Calculated properties

| Compound | Symmetry | Method | Optical absorption edge at 1 μm⁻¹ (direct transitions only) [eV] | Calculated excess of the optical onset over the energy gap [eV] | Optical absorption edge at 10 μm⁻¹ (direct transitions only) [eV] | α at 589 nm (direct transitions only) [per μm] | η<sub>max</sub> of an ideal 0.5 μm thick solar cell (direct transitions only) [%] |
|---|---|---|---|---|---|---|---|
| NH<sub>6</sub>InP<sub>2</sub>O<sub>6</sub> | #186 | r²SCAN+rVV10 shifted to the HSE06 gap | 7.18 | 1.05 | 7.41 | 0.00 | 0.0 |